Computed values

HSE06 hybrid DFT predicts that Re substituting for Mo in TiMo2TaS8 in P-6m2 (1 in 6) (remark: doubtful: the cells may be in different spin or electronic states, so their differences needn't come from the stated change) has a density of states N(E) averaged over approximately EF ± 0.4 eV of 0.235 states/eV per atom. r2SCAN meta-GGA predicts that Sr2Rh4GeSb3 in P-4m2 has a density of states N(E) averaged over approximately EF ± 0.4 eV of 0.599 states/eV per atom. optB88-vdW gives germanium-site antimony (SbGe) in Zr5Ge3 in P63/mcm (1 out of 12) a density of states N(E) averaged over approximately EF ± 0.4 eV of 0.574 states/eV per atom. DFT (PBEsol) predicts that a neutral strontium vacancy (VSr) in Ga3Au4CaSr2 in P-4m2 (periodic cell with 30 atoms) has a density of states N(E) averaged over approximately EF ± 0.4 eV of 0.482 states/eV per atom. DFT (PBEsol) predicts that nickel-site copper (CuNi) (site 1 of 2) in Ni2Co2Fe3Mn3 in P4mm (x_Cu = 25%) (remark: doubtful) has a density of states N(E) averaged over approximately EF ± 0.4 eV of 1.306 states/eV per atom, a spin polarisation near the Fermi level of 10.51 %, a total magnetization of the cell of 17.6 μB and a maximum site-projected spin moment of 2.351 μB. DFT (PBEsol) predicts that a neutral aluminum vacancy (VAl) (site 3 of 6) in Al6CuRu3 in Amm2 (periodic cell with 30 atoms) has a density of states N(E) averaged over approximately EF ± 0.4 eV of 0.384 states/eV per atom. HSEsol predicts that silicon-site indium (InSi) in Co3Sc2Si in P63/mmc (1 out of 6) has a density of states N(E) averaged over approximately EF ± 0.4 eV of 0.383 states/eV per atom. DFT (PBEsol) gives aluminum-site gold (AuAl) (site 1 of 2) in D022 titanium trialuminide (1 out of 27) a density of states N(E) averaged over approximately EF ± 0.4 eV of 0.531 states/eV per atom. r2SCAN+SOC predicts that silicon-site germanium (GeSi) in PtRuCaSi2 in I-4m2 (1 out of 10) has a density of states N(E) averaged over approximately EF ± 0.4 eV of 0.322 states/eV per atom. HSE06 hybrid DFT predicts that cobalt-site silver (AgCo) in L10 PtCo (1 out of 16) has a density of states N(E) averaged over approximately EF ± 0.4 eV of 0.391 states/eV per atom, a spin polarisation near the Fermi level of -45.68 %, a total magnetization of the cell of 38.21 μB and a maximum site-projected spin moment of 2.413 μB. HSE06 hybrid DFT predicts that Ba2Ni3PdP8 in P-4m2 (remark: doubtful) has a density of states N(E) averaged over approximately EF ± 0.4 eV of 0.240 states/eV per atom. rev-vdW-DF2 predicts that aluminum-site tin (SnAl) in Al2CuRh3 in P4/mmm (1 out of 8) has a density of states N(E) averaged over approximately EF ± 0.4 eV of 0.521 states/eV per atom. HSE12s predicts that nickel-site platinum (Pt_Ni) (next to 8 Ni and 4 Si) in Ni6VSi in P4/mmm (x_Pt = 8.33%) (remark: doubtful: the average over energy may be far from the value at the Fermi level itself, and can even change the other way) has a density of states N(E) averaged over approximately EF ± 0.4 eV of 0.488 states/eV per atom. DFT-LDA gives zirconium-site tungsten (WZr) in InZrSeS in R3m (1 out of 7) (remark: doubtful: the cells may differ in a second way, such as a distortion that only some of them made, so their differences needn't come from the stated change) a density of states N(E) averaged over approximately EF ± 0.4 eV of 0.404 states/eV per atom. DFT (PBEsol) predicts that a neutral tin vacancy (VSn) (next to 2 Ca, 2 Mg and 8 Sn) in Sn6MgCa in P4/mmm (periodic cell with 32 atoms) has a density of states N(E) averaged over approximately EF ± 0.4 eV of 0.479 states/eV per atom. HSE06 hybrid DFT predicts that In2Pd4LaSr9 in P1 (intermediate defect pair) has a density of states N(E) averaged over approximately EF ± 0.4 eV of 0.491 states/eV per atom. DFT (PBEsol) gives CuBa2O4 in Fmmm a density of states N(E) averaged over approximately EF ± 0.4 eV of 0.653 states/eV per atom. WC gives zinc-site indium (InZn) (next to 8 Ca) in Zn5AuCa6 in C2/m (1 out of 15) a density of states N(E) averaged over approximately EF ± 0.4 eV of 0.633 states/eV per atom. HSE06 hybrid DFT predicts that indium-site tin (SnIn) in GaInPd2 in P63/mmc (1 out of 8) has a density of states N(E) averaged over approximately EF ± 0.4 eV of 0.235 states/eV per atom. HSE06 hybrid DFT gives a neutral native platinum interstitial (Pt_i) in Sn3Pt2RhLa3 in P31m (periodic cell with 27 atoms) a density of states N(E) averaged over approximately EF ± 0.4 eV of 0.311 states/eV per atom. r2SCAN+D3(BJ) predicts that selenium-site tellurium (TeSe) (site 1 of 2) in 4H(b)-tantalum diselenide (1 out of 24) has a density of states N(E) averaged over approximately EF ± 0.4 eV of 0.530 states/eV per atom. HSE06 hybrid DFT gives iridium-site manganese (MnIr) (site 1 of 3) in Ir4TiLa2Ge3 in C222 (1 out of 12) a density of states N(E) averaged over approximately EF ± 0.4 eV of 0.508 states/eV per atom, a spin polarisation near the Fermi level of -1.57 %, a total magnetization of the cell of 3.451 μB and a maximum site-projected spin moment of 4.078 μB. optB88-vdW gives layered perovskite distrontium ruthenate a density of states N(E) averaged over approximately EF ± 0.4 eV of 0.492 states/eV per atom. HSE06 hybrid DFT gives MoNbAs4 in P2/m a density of states N(E) averaged over approximately EF ± 0.4 eV of 0.240 states/eV per atom. DFT-LDA predicts that zinc-site aluminum (AlZn) in Zn2Ni6C in Fm-3m (1 out of 8) has a density of states N(E) averaged over approximately EF ± 0.4 eV of 0.379 states/eV per atom. r2SCAN+SOC gives a neutral H interstitial in CaSc2Pd2 in P4/mbm (30-atom cell) a density of states N(E) averaged over approximately EF ± 0.4 eV of 0.746 states/eV per atom. HSE06 hybrid DFT gives a neutral silver vacancy (VAg) (8-fold site) in In4Ag3Ba in P4/mmm (periodic cell with 32 atoms) a density of states N(E) averaged over approximately EF ± 0.4 eV of 0.399 states/eV per atom. rVV10 gives zirconium-site hafnium (HfZr) (site 1 of 2) in GaZn2NiIr2Zr3 in Cm (1 out of 9) a density of states N(E) averaged over approximately EF ± 0.4 eV of 0.641 states/eV per atom. HSE06 hybrid DFT gives InAu6Sb in P-6m2 a density of states N(E) averaged over approximately EF ± 0.4 eV of 0.273 states/eV per atom. r2SCAN meta-GGA predicts that germanium-site bismuth (BiGe) in AlNb4GeC2 in P-6m2 (x_Bi = 25%) has a density of states N(E) averaged over approximately EF ± 0.4 eV of 0.416 states/eV per atom. r2SCAN meta-GGA predicts that a neutral Se vacancy (site 2 of 2) in Y8PSe4S3 in R-3m (32-atom cell) has a density of states N(E) averaged over approximately EF ± 0.4 eV of 0.373 states/eV per atom. DFT (PBEsol) predicts that a neutral native palladium interstitial (Pd_i) in Pd5YCaSi2 in P4/mmm (periodic cell with 36 atoms) has a density of states N(E) averaged over approximately EF ± 0.4 eV of 0.426 states/eV per atom.